DFT results

formula	space group	method	volume [A^3/atom]
CsB3Se5	P212121	r2SCAN+rVV10	26.3